{"compound": "Ca2CoPt3Si4", "space_group": "P-4m2", "system": "neutral Co-on-Pt antisite (5-fold site), 30-atom cell, from the pure elements", "method": "DFT-r2SCAN", "formation energy [eV]": 1.43}
{"compound": "VSiC2", "space_group": "P3m1, No. 156", "system": "neutral Va_C (site 4 of 6), 48-atom cell, μi = μi(pure element)", "method": "DFT (LDA)", "remark": "doubtful: it includes the strain energy of another functional's geometry", "formation energy [eV]": 2.47}
{"compound": "Fe13Ir3", "space_group": "P4/mmm, No. 123", "system": "neutral v_Ir (site 2 of 3), Ir-rich case, periodic cell with 32 atoms", "method": "DFT-r2SCAN", "formation energy [eV]": 2.79}
{"compound": "Hf3PtSe8", "space_group": "P-3m1, No. 164", "system": "neutral v_Se (site 4 of 4), 36-atom cell, μi = μi(pure element)", "method": "rVV10", "formation energy [eV]": 3.53}
{"compound": "Zr6TiC7", "space_group": "R-3m", "system": "neutral Zr vacancy (site 1 of 3), 42-atom cell, from the pure elements", "method": "SG4", "remark": "doubtful: it includes the strain energy of another functional's geometry", "formation energy [eV]": 9.77}
{"compound": "silica", "space_group": "P1, No. 1", "system": "neutral C_i, O-rich case, periodic cell with 24 atoms", "method": "WC", "remark": "doubtful: it includes the strain energy of another functional's geometry", "formation energy [eV]": 4.12}
{"compound": "Ti4MnSe8", "space_group": "I-4m2, No. 119", "system": "neutral Ti_i, 26-atom cell, μi = μi(pure element)", "method": "MACE-MPA-0 (machine-learned potential)", "formation energy [eV]": -1.02}
{"compound": "TlCdSbCl6", "space_group": "P312, No. 149", "system": "neutral H_i, 27-atom cell, μi = μi(pure element)", "method": "DFT-PBEsol", "formation energy [eV]": 1.48}
{"compound": "In6P2As3Sb", "space_group": "P1, No. 1", "system": "neutral Sb_As (site 2 of 3), 24-atom cell, μi = μi(pure element)", "method": "r²SCAN+SOC", "remark": "doubtful: it includes the strain energy of another functional's geometry", "formation energy [eV]": 0.51}
{"compound": "SnSi11", "space_group": "C222, No. 21", "system": "neutral v_Si (site 4 of 5), Sn-rich case, periodic cell with 24 atoms", "method": "DFT-HSE06", "remark": "doubtful: it includes the strain energy of another functional's geometry", "formation energy [eV]": 3.86}
{"compound": "BaZn3Ga", "space_group": "I4mm, No. 107", "system": "neutral v_Ba, 25-atom cell, μi = μi(pure element)", "method": "r²SCAN+SOC", "remark": "doubtful: it includes the strain energy of another functional's geometry", "formation energy [eV]": 3.08}
{"compound": "Fe3Sn7", "space_group": "Im-3m", "system": "neutral H interstitial, 40-atom cell, Fe-rich", "method": "DFT-r2SCAN", "formation energy [eV]": 0.17}